Calculations on Ir replacing Mg (Ir$_{Mg}$) in ordered Mg$_{0.125}$Zn$_{0.875}$Se in F$\bar{4}$3m (an ordered alloy) with HSE06 (remark: spin-orbit coupling matters here, and is left out; less sure for a partly filled d or f shell; a charge may not be stable; the host's gap may be too narrow) yield a (+/2+) level relative to the valence band maximum of 0.23 eV and a (+/2+) level's depth below the conduction band minimum of 2.27 eV.

With LAK with a full core hole on r²SCAN geometries, we obtain for an O atom (neighbours Ga at 1.83 Å (which has 4 O), Zn at 1.88 Å (4 O), Zn at 1.90 Å (5 O)) in low-density amorphous InGaZnO$_{4}$ (5.53 g/cm³) (defect-free, quenched sample 4, 1 eV broadening, energy scale calibrated to ZnO's measured peak) (remark: such values missed their lab check; a learned potential made the glass) an oxygen K-edge XAS onset (0.25 Mb cross-section threshold) of 532.12 eV, an O K-edge absorption centroid position in the 528–548 eV window of 538.87 eV, an oxygen K-edge absorption peak energy (1st of 2 peaks) of 536.1 eV and an energy of the 2nd of 2 peaks in the O K-edge XANES of 543.5 eV.

Calculations on an O atom (in C4H10AlO; bonded to C and Al) of reacted AlMe2(OiPr) (split into C4H10AlO (on Cu and O) and CH3 (on O)) on bare Cu2O(111) (coverage 0.81 per nm²) with r²SCAN+rVV10 (remark: another termination may be more stable; the surface is metastable, as it has a lower form; includes a rearrangement of the slab; other products may be lower) yield an O-C bond distance of 1.39 Å, an O-Al bond distance of 1.74 Å and a vertical distance above the highest heavy atom of the adsorbate-free surface of 1.8 Å.

With DD-r²SCAN, we obtain for a La–N defect pair (La$_{Zr}$–N$_{O}$) in ordered Hf$_{0.5}$Zr$_{0.5}$O$_{2}$ in Pc (an ordered alloy, in its lowest form at each charge) (remark: its two charges lie on unlike sites or axes; not checked against measurements) a (0/+) level relative to the valence band maximum of 2.24 eV, a pressure coefficient of the (+1/0) charge transition level with respect to the valence band edge of -29 meV/GPa and a pressure coefficient of the (+1/0) transition level relative to the conduction band, as depth below the CBM of 43 meV/GPa.

With LAK on r²SCAN geometries, we obtain for an O atom (bonded to 3 In and 1 Zn; 3.80 Å from the defect) at an O vacancy holding one H (charge +1; as H on metal; the missing O was bonded to 3 In; nearest metals In at 2.1 Å, In at 2.3 Å, In at 2.5 Å, Zn at 3.4 Å and In at 3.5 Å) in In-Ga-Zn oxide (amorphous, 5:1:6 metal atomic ratio) (remark: such values missed their lab check; a learned potential made the glass) a C_Q(¹⁷O) of 2.74 MHz.

With PBEsol (partly with r²SCAN force constants) + T-matrix and Boltzmann transport, we obtain for H replacing O (H$_{O}$) in monoclinic ZrO$_{2}$ (threefold O site, charge -1, no free-carrier scattering, 1e20 defects/cm³, averaged over directions) (remark: the same calculation in r2SCAN missed its lab check on dopants that give free carriers; the defect's scattering is probably a little low; the change in the bonds probably reaches beyond the atoms calculated; the host's anharmonic force constants fit less well than usual; rough, as an atom is too loosely held to be harmonic; sensitive to a small gap between the defect's levels) a lattice thermal conductivity κ$_{L}$ at 200 K of 13.4 W/m-K, a lattice thermal conductivity κ$_{L}$ at 400 K of 7.02 W/m-K and a lattice thermal conductivity κ$_{L}$ at 600 K of 5.01 W/m-K.

With rev-vdW-DF2, we obtain for N$_{2}$O* → NO* + N* on Ru(0001) precovered with 2.0 CH$_{2}$CHCHCH$_{2}$/nm² (1.02 nm² cell) a nitrogen–nitrogen distance in the transition structure (bond being broken) of 1.67 Å, a rigid-slab imaginary frequency at the first-order saddle point, given as a positive number of 339 cm-1, a Bader charge on the adsorbate in the transition state (net) of -1.30 e and a ΔZPE‡ (forward) of -0.02 eV.

Calculations on the band of the umbrella of CH3 bonded to C (mixed with the wag of CH2 bonded to C and O; 2 modes per cell) at the reacting site after the step O-H* + SiMe3(OEt) → O-SiMe2(OEt)* + CH4 on hydroxylated α-cristobalite SiO$_{2}$(101) (single silanols, 4.9 OH/nm²) (1.6 nm² cell) with r²SCAN+rVV10 (remark: such values missed their lab check in r2SCAN+rVV10; the product may have lower forms) yield an intensity-weighted band center in the harmonic approximation of 1405 cm-1 and a harmonic frequency with H replaced by D of 1178 cm-1.

With transition-state theory on RPBE//r²SCAN+rVV10, we obtain for the etch step (*NH)(*O)Si(OH)2 + H2O(g) → (*NH)Si(OH)3 + *OH (H2O breaking the Si-O back bond; once the site has reacted with 1 H2O) on amorphous Si$_{2}$N$_{2}$O with surface concentrations [NH$_{2}$] = 1.7 nm⁻², [OH] = 3.4 nm⁻² and [NH] = 3.4 nm⁻² (at the Si that starts bonded to O at 1.62, O at 1.63, O at 1.66 and N at 1.71 Å, whose 1.66 Å bond breaks, 1.18 nm² cell) (remark: r2SCAN+rVV10 missed its lab check on barriers; its edge-sharing tetrahedra may be unusually reactive; one patch of a glass that a learned potential made; one site of one small amorphous model; the surface is metastable, as it has a lower form) a log₁₀[r(1 Torr, 250 °C)/s⁻¹] for reaction from the gas phase (r per free site) of -15.7, a log₁₀[r(1 Torr, 600 °C)/s⁻¹] for reaction from the gas phase (r per free site) of -8.6, a base-10 logarithm of the first-order rate constant in s⁻¹ for reaction of the adsorbed reactant at 25 °C of -24.9, a base-10 logarithm of the first-order rate constant in s⁻¹ for reaction of the adsorbed reactant at 250 °C of -9.0 and a base-10 logarithm of the first-order rate constant in s⁻¹ for reaction of the adsorbed reactant at 600 °C of -0.5.

With r²SCAN on r²SCAN+rVV10 geometries, we obtain for a Xe atom (bonded to 2 F) of intact adsorbed XeF2 on monoclinic HfO$_{2}$($\bar{1}$11) fluorinated to 18.3 F atoms/nm² (coverage 0.76 per nm²) (remark: the surface is metastable, as it has a lower form; a bond of the surface opens) a ground-state Bader charge of Xe of 1.28 e.

With PBEsol ΔSCF on r²SCAN+rVV10 geometries, we obtain for a C atom (in C6H18N3Ti; bonded to 3 H and N; one of 6 alike) of the adsorbed product of the step Ti(NMe2)4 → Ti(NMe2)3* + NMe2* on clean Ge(100)-p(2×2) surface with asymmetric dimers (coverage 0.78 per nm²) (remark: its lab check passed, but had no case like this; the product may have lower forms) a C 1s core-level binding energy (CLBE, from the surface's pre-adsorption vacuum level, aligned to one measured peak) of 290.53 eV.

Calculations on the reaction HF + GeF$_{2}$(OH)(GeH$_{3}$) → GeH$_{4}$ + GeF$_{3}$(OH) in aqueous solution (undissociated molecules at 1 mol/L in pure water, no explicit solvent) with ωB97M-V/SMD//B3LYP-D4 (remark: checked against only a few measurements; the continuum hydrates HF too weakly) yield a free energy of reaction ΔG$_{r}$ (T = 25 °C) of 10.1 kJ mol⁻¹ and an electronic reaction energy of 17.6 kJ mol⁻¹.

Calculations on Tc replacing Al (Tc$_{Al}$) in sapphire (Al$_{2}$O$_{3}$) (charge +1, spin 3/2, about C3 symmetry, nucleus: Al with 6 O at 1.82 to 2.01 Å, 2.86 Å from the atom with the most spin, mean of 3 alike) with HSE06 yield a ²⁷Al nuclear quadrupole coupling constant (NQCC) of -2.59 MHz, an EFG asymmetry (V$_{xx}$ − V$_{yy}$)/V$_{zz}$ of 0.26, a net unpaired spin inside the atomic Voronoi polyhedron of 0.003 electrons and a net s-electron spin within the atom's projector augmented-wave sphere of 0.002 electrons.

With r2SCAN, we obtain for a Be–Zn defect pair (Be$_{Ga}$–Zn$_{Ga}$) in wurtzite GaN (net spin 1 μB at charge +1 and 0 μB at charge 0) (remark: one charge is never the lowest (negative U); such energies were too low in their lab check) an E$_{em}$ for electron capture at q = +1 (vertical, if radiative) of 1.28 eV and a vertical optical ionization energy, hole to the valence band, initial charge state +1 of 1.08 eV.

Calculations on an added F atom (bonded to 1 Si at 1.57 Å; 1.9 Å into the amorphous SiO2 from the interface) at a Si dangling bond (backed by three O) with added F (charge 0; 2.6 Å into the amorphous SiO2 from the interface) in a stack of Si(001) with an overlayer of SiO$_{2}$ (model 4) with PBEsol ΔSCF on HSE06 geometries (remark: atoms' shifts narrowly missed their lab check; one small model of the interface) yield a F 1s peak position in binding energy (zero at the Si VBM, one-point experimental calibration) of 686.47 eV.

With r2SCAN, we obtain for an O atom (bonded to 3 Ga; 3.85 Å from the defect) at interstitial H (charge +1; as a hydroxyl; nearest metals Ga at 2.5 Å, Ga at 2.5 Å, Ga at 2.7 Å, Ga at 2.9 Å and Ga at 3.1 Å) in amorphous Ga2O3 (remark: not checked against measurements; a learned potential made the glass; without the cell's charged background, about 0.2 eV higher per unit of positive charge; with the core hole its sign may differ) an initial-state oxygen 1s core-electron binding energy minus its mean value in the film without defects of 0.44 eV and an initial-state contribution to the O 1s binding energy shift, referenced to the same atom with no defect present of 0.20 eV.

Calculations on Si–O bond cleavage by aqueous HF$_{2}$⁻ in the low-k organosilicate cluster model Si(CH$_{3}$)(OH)$_{2}$-OSi(OH)$_{3}$ (3 further explicit waters, etchant at 1 mol/L, associative path) with ωB97M-V/SMD//B3LYP-D4 (remark: this method missed its lab check) yield a ΔE$_{elec}$ of the first intermediate (adduct) vs. separated reactants of -41.4 kJ mol⁻¹.

Calculations on europium-doped HfO$_{2}$, monoclinic P21/c polymorph, 6.25% cation-site substitution, 1.56% of O sites vacant as compensation (stress-free, one quasi-random Hf30Eu2O63 cell) with PBEsol (remark: not checked against measurements) yield a ΔE vs. Pca2_1 of -46.1 meV per formula unit.

Calculations on an O atom (bonded to 1 Ga and 3 Zn; 3.29 Å from the defect) at interstitial H (charge +1; as a hydroxyl; nearest metals Zn at 2.3 Å, Ga at 2.6 Å, Ga at 2.7 Å, In at 2.9 Å and Zn at 2.9 Å) in In-Ga-Zn oxide (amorphous, 1:1:4 metal atomic ratio) with r2SCAN (remark: such values missed their lab check; a learned potential made the glass) yield a C_Q(¹⁷O) of -3.16 MHz and an electric-field-gradient (EFG) asymmetry η of 0.87.

Calculations on Ce:ZrO$_{2}$ in the antipolar Pbca phase, 12.5 cation% Ce (clamped to the polar phase's (001) plane at 0% biaxial strain, in its own lowest orientation, one quasi-random Zr28Ce4O64 cell) with PBEsol (remark: not checked against measurements) yield a shortest lattice parameter of the pseudocubic cell of 5.084 Å, a pseudocubic lattice parameter b$_{pc}$, with a$_{pc}$ ≤ b$_{pc}$ ≤ c$_{pc}$ of 5.102 Å and a pseudocubic long-axis length of 5.290 Å.

Calculations on the P6₃mc phase of ZnO with 2.08% of its zinc atoms replaced by germanium (8.8×10²⁰ cm⁻³) (periodic array of neutral dopants, at the undoped r2SCAN lattice, site symmetry 3m, no spin-orbit coupling) with LAK on r²SCAN geometries (remark: the same calculation in HSE06 missed its lab check) yield a m*$_{opt}$ ∥ c (undoped host, rigid bands, same n) of 0.508 mₑ and an optical mass tensor component normal to c for undoped host bands rigidly filled to the same electron density of 0.526 mₑ.

Calculations on Mg-substituted InAlP$_{2}$ (P-4m2, 6.25% of In atoms replaced, dopant density 6.8×10²⁰ cm⁻³) (ordered alloy, periodic array of neutral dopants, at the undoped r2SCAN lattice, no spin-orbit coupling) with TASK on r²SCAN geometries (remark: not checked against measurements) yield a no. of itinerant holes per dopant atom of 1.

Calculations on the oxygen vacancy with 2 adjacent Hf replaced by 2 Al near the interface between amorphous HfO$_{2}$ and amorphous SiO$_{2}$ (1.2 Å into the amorphous HfO2 from interface 1) with HSE06 (remark: one site in one model) yield a net spin polarization N↑ − N↓ in charge state +2 of 0.00 μB.

With r²SCAN+rVV10, we obtain for a surface As atom (bonded to 3 Ga, and to Zr of the adsorbate; 0.2 Å below the adsorbate-free surface's top heavy atom) beside intact adsorbed Zr(NMe2)4 on clean (110) surface of GaAs (coverage 0.74 per nm²) a shortest As–Ga bond length of 2.40 Å, a distance from As to its farthest bonded Ga neighbor of 2.48 Å and a d(As–Zr_ads) of 2.88 Å.

With PBEsol on r²SCAN geometries, we obtain for interstitial H (1.5 Å into the orthorhombic Hf0.5Zr0.5O2 from the electrode's outer plane that the polarization points away from; nearest its centre are H at 0.0 Å, W at 1.8 Å and Zr at 2.1 Å) in a stack of o-phase Hf$_{0.5}$Zr$_{0.5}$O$_{2}$ with W(001) top and bottom electrodes (remark: atoms' shifts narrowly missed their lab check; one small model of the interface) an initial-state shift in the 4f binding energy of one tungsten atom caused by the defect centered 2.8 Å away of 0.07 eV, an initial-state shift in the 1s binding energy of one oxygen atom caused by the defect centered 3.1 Å away of -0.02 eV, an initial-state shift in the 1s binding energy of one oxygen atom caused by the defect centered 3.3 Å away of 0.02 eV, an initial-state shift in the 4f binding energy of one tungsten atom caused by the defect centered 3.4 Å away of -0.03 eV, a defect-induced ΔE$_{B}$(W 4f) (initial state, one atom 3.5 Å from the defect center, lower of 2 distinct values there) of -0.03 eV and a defect-induced ΔE$_{B}$(W 4f) (initial state, one atom 3.5 Å from the defect center, higher of 2 distinct values there) of 0.04 eV.

Calculations on RhH(PF$_{3}$)$_{4}$* → Rh(PF$_{3}$)$_{4}$* + H* on Rh(111) precovered with 5.7 NH/nm² (1.57 nm² cell) with rev-vdW-DF2 (remark: this method missed its lab check on clean surfaces' barriers; any barrier to entering the layer is left out) yield an E$_{TS}$ relative to the gas-phase reactant of -0.97 eV.

With r²SCAN with HSE06 band edges + a polaron self-interaction correction, we obtain for Er replacing Al (Er$_{Al}$) in rhombohedral perovskite LaAlO$_{3}$ (remark: such peaks were too low in GaN) a photoluminescence peak energy for radiative recombination of a conduction-band electron with the defect in charge state +1 of 3.57 eV.

With TASK, we obtain for In-site Cu with added H close to the a-HfO$_{2}$/a-In$_{2}$O$_{3}$ interface (3.2 Å into the amorphous In2O3 from interface 1) (remark: one site in one model; the glass itself may hold the carrier; includes a wider rearrangement of the stack; involves a charge at which the stack's own anions bond to each other; its depth differs with its charge; not checked against measurements) a (+4/+3) charge transition level above the a-In$_{2}$O$_{3}$ VBM of 0.01 eV, a (+3/+1) charge transition level above the a-In$_{2}$O$_{3}$ VBM of 0.49 eV and a (+3/0) charge transition level above the a-In$_{2}$O$_{3}$ VBM of 0.67 eV.

With r²SCAN+rVV10//rev-vdW-DF2, we obtain for solid Cr(C13H14)(CO)3 (C13H14 has SMILES C=CCC1C(C)=Cc2ccccc21) (molecular crystal, space group P21/c, 4 formula units per primitive cell) (remark: the same calculation in rev-vdW-DF2 missed its lab check on differences between like compounds) a ΔE$_{sub}$ (static, no vibrations) of 136.8 kJ mol⁻¹ and a Δ$_{sub}$H at 298 K (approximated by static Δ$_{sub}$E − 2RT) of 131.9 kJ mol⁻¹.

Calculations on GaSb (F-43m) at a substitutional Cd doping level of 2.7×10²⁰ cm⁻³ (Ga-site dopant fraction x = 1.56%) (periodic array of neutral dopants, at the undoped r2SCAN+rVV10 lattice, no spin-orbit coupling) with r2SCAN (remark: not checked against measurements) yield a calculated energy gap of the pure host crystal of 0.506 eV.

Calculations on an O atom (bonded to 2 In and 1 Ga at 1.82 to 2.13 Å) in amorphous In-Ga-O with In:Ga = 3:1 (defect-free, quenched sample 7) with LAK on r²SCAN geometries (remark: such values missed their lab check; a learned potential made the glass) yield a C_Q(¹⁷O) of 5.04 MHz.

Calculations on dissociation of adsorbed Al(CH$_{3}$)$_{2}$Cl$_{2}$ into adsorbed Al(CH$_{3}$)Cl$_{2}$ and CH$_{3}$ on Al/Cu-terminated η2-CuAl(001) (axis setting b < c < a) with optB88-vdW//rev-vdW-DF2 (remark: this method puts whole depositions too far uphill) yield an energy of reaction with all species adsorbed separately of -0.50 eV.